Calculated properties

Compound	Symmetry	System	Method	Remark	Result
MoO₂I₂(ads) → MoOI₂(ads) + O(ads) on Mo(110) at a CO precoverage of 10.7 nm⁻²	-	1.12 nm² of surface per periodic cell	harmonic transition-state theory on RPBE//rev-vdW-DF2	the saddle has no imaginary mode on a rigid slab; may be too fast, as any rise to the separated fragments isn't counted	log10 of the reactive uptake coefficient at 300 °C, excluding site blocking by the layer -32.2
θ-Al₂O₃	-	pair made of a vacancy on the O sublattice and the H interstitial, charge 0, spin 1/2, on the O site with 3 Al at a mean 1.79 Å, about Cs symmetry, nucleus: Al with 1 H at 1.72 Å and 5 O at 1.85 to 2.01 Å, 3.37 Å from the atom with the most spin	HSE	this charge is never the stable one; the isotropic part lacks core polarization	smallest-magnitude principal component of A(²⁷Al) 224 MHz; intermediate-magnitude principal component of A(²⁷Al) 224 MHz; principal ²⁷Al hyperfine coupling of largest magnitude 266 MHz
4H-CSi	-	Na substituting for C, 4H, hexagonal C site, q=+2, 1 unpaired e⁻, Na in a vacancy–interstitial-like position, 1·10²⁰ defects per cm³, free-carrier scattering neglected	HSE06 (partly with r2SCAN force constants) + T-matrix and Boltzmann transport	the same calculation in r2SCAN missed its lab check on dopants that give free carriers; leaves out scattering by the defect's spin or reorientation; from a small supercell, whose images affect the defect strongly; rough, as a distortion around the defect is nearly unstable	mean rate of pure mass-difference scattering of phonons by defects at 2 THz 0.011 ns⁻¹; mean rate of pure mass-difference scattering of phonons by defects at 3 THz 0.058 ns⁻¹; mean rate of pure mass-difference scattering of phonons by defects at 4 THz 0.19 ns⁻¹; mean rate of pure mass-difference scattering of phonons by defects at 6 THz 1.2 ns⁻¹; mean rate of pure mass-difference scattering of phonons by defects at 8 THz 7.3 ns⁻¹; mean rate of pure mass-difference scattering of phonons by defects at 12 THz 6.1 ns⁻¹
monoclinic O₂Zr	-	pair made of Si substituting for Zr and Y substituting for Zr, charge -1, atom: Si with 4 O at 1.64 to 1.70 Å, part of the defect	HSE06 ΔSCF on r2SCAN geometries	such values missed their lab check; the frozen core may make Si's shifts 10 to 20% too large	Si 2p XPS chemical shift vs. Si on the Zr site (q = 0) -0.33 eV
SiO₂ on Si₀.₇₅Ge₀.₂₅(001) coherently strained to Si	-	Si dangling bond (backed by two Si and one Ge, a centre of the Pb family) with added CH3 near the interface, at a depth of 0.9 Å in the Si₀.₇₅Ge₀.₂₅ from interface 1	HISS	one site in one model; the site was built around H, so may be tight; a lower structure may be missing; its depth differs with its charge; not checked against measurements	BE relative to a free CH₃ radical (positive = bound), charge state 0 initial and final 2.98 eV; ΔEb (positive if bound) relative to a free CH₃ radical for EF = E_VBM(Si₀.₇₅Ge₀.₂₅) 2.98 eV; Eb relative to an isolated CH₃ radical (positive if bound), EF at midgap of Si₀.₇₅Ge₀.₂₅ 2.98 eV; binding energy of CH₃ (positive for bound) referenced to the free CH₃ radical, EF at the conduction-band minimum of Si₀.₇₅Ge₀.₂₅ 2.69 eV
gas-phase abstraction Cu(hfac)(cod) + OH → Cu(cyclo[CH2CH2CHCHCH2CHCHCH])(hfac) + H2O	-	cod: 1,5-cyclooctadiene, hfac: hexafluoroacetylacetonate	PBE0-D3(BJ)//ωB97X-D3(BJ)	the same calculation in ωB97M-V missed its lab check on transition metals' reaction enthalpies	molar reaction enthalpy ΔrH at T = 298 K -133.7 kJ mol⁻¹
β-Ga2O3	C2/m	Ti on Ga's site next to Zn on Ga's site, charge +1, spin 1/2, on the Ga site with 4 O at a mean 1.84 Å and the Ga site with 6 O at a mean 2.00 Å, about C1 symmetry, nucleus: Ga with 4 O at 1.83 to 1.87 Å, 3.29 Å from the atom with the most spin	HSE	the isotropic part lacks core polarization	⁶⁹Ga isotropic hyperfine coupling -26.6 MHz; Ga-69 dipolar hyperfine constant A_dip (A∥ = A_iso + 2A_dip) 0.48 MHz
pristine Ni(111)	-	ordered monolayer of the thiol C8H18S (R-SH → RS* + ½ H2, R = octyl), grafting density 5.5 molecules/nm², 2 per simulation cell	rev-vdW-DF2	not checked against measurements	ΔE_rxn per molecule (vs uncoated surface + gas, negative if favourable) -2.28 eV; monolayer formation energy per unit area from the uncoated surface and the gas (negative if favourable) -12.5 eV/nm²; work function of the bare surface 5.38 eV
F-terminated m-HfO₂(1̄11) (18.3 F nm⁻²)	-	reaction Hf* + 4 F* + 2 HCOOH(g) → Hf vacancy + HfF2(HCOO)2(g) + 2 HF(g) at a top Hf atom (originally bonded to 6 F; already out on the surface, 6.3 Å from its lattice site), rebuilt surface, 1.31 nm² simulation cell	HSE06-D3(BJ)//r2SCAN+rVV10	r2SCAN+rVV10 missed its lab check on which materials etch; the surface has many rebuilt forms, and lower ones may exist; the surface is metastable, as it has a lower form	total reaction energy per atom removed 2.80 eV
SiO₂(101) (α-cristobalite, 4.9 single silanols/nm²)	-	band of the rock of CH3 bonded to N (the 3rd highest in wavenumber of 4 such; 5 modes per cell) at the reacting site after the step O-SiMe3* + SiH(NMe2)3 → O-SiH(NMe2)2* + SiMe3(NMe2) (earlier: SiMe3(NMe2) binds at O-H and loses NMe2 as HNMe2), cell covering 1.6 square nanometres	r2SCAN+rVV10	such values missed their lab check in r2SCAN+rVV10; the product may have lower forms	intensity-weighted band centre (harmonic) 1133 cm⁻¹; ω_harm (D in place of H) 868 cm⁻¹
a Si vacancy near the interface of HfO2 on Si(001)	-	3.1 Å into the Si from interface 1, the upper (001) face of Si against HfO2	r²SCAN	one site in one model; includes a wider rearrangement of the stack; the carrier is trapped on other atoms nearby; the same calculation in HSE06 missed its lab check	energy of the +1/0 charge transition level above the valence-band maximum of silicon 0.53 eV
isolated Nb atom adsorbed at the B-type ledge of Rh(111) (triangular microfacet geometry)	-	-	transition-state theory on RPBE with PBEsol's prefactor	the same calculation in r2SCAN+rVV10 missed its lab check on barriers; the adatom is metastable, as it's lower once it enters or rearranges the surface	Γ_hop per path for step descent at 25 °C 52 s⁻¹; Γ_hop per path for step descent at 100 °C 6900 s⁻¹; Γ_hop per path for step descent at 250 °C 1.8e+06 s⁻¹; Γ_hop per path for step descent at 400 °C 4e+07 s⁻¹
reaction Ru(Me-amd)2(CO)2* → Ru(Me-amd)(CO)2* + Me-amd* on Al-terminated RuAl(100) precovered with 14.9 Al per nm²	-	1.61 nm² cell, Me-amd: N,N'-dimethylacetamidinate	r2SCAN+rVV10//rev-vdW-DF2	the same calculation in rev-vdW-DF2 missed its lab check on clean surfaces' barriers; the surface itself rearranges; the layer is metastable; DFT didn't follow the whole path	Ea from the adsorbed reactant 0.57 eV; transition-state energy relative to the gas-phase reactant -1.95 eV
isolated neutral La–Re diatomic system	-	for the lowest-energy unrestricted determinant found	scalar-relativistic r2SCAN	spin-contaminated, so the true ground state's may differ	number of spin-up minus spin-down electrons with the atoms 0.6 Å apart 0.00; number of spin-up minus spin-down electrons with the atoms 0.7 Å apart 0.00; number of spin-up minus spin-down electrons with the atoms 0.8 Å apart 0.00
wurtzite GaN with As on 4.17% of the anion sites	-	stress-free, Ga48N46As2 cell, single domain	r2SCAN+rVV10	not checked against measurements	elastic constant C11 345 GPa; elastic constant C12 130 GPa; elastic constant C13 93 GPa; elastic constant C33 384 GPa; elastic constant C44 92 GPa
O₃/Ag(111), clean surface	-	coverage 0.87 × 10¹⁴ cm⁻², molecular state	vdW-DF2	the same calculation in r2SCAN+rVV10 missed its lab check	adsorption energy, defined as E(adsorbate/surface) − E(surface) − E(free adsorbate) -1.83 eV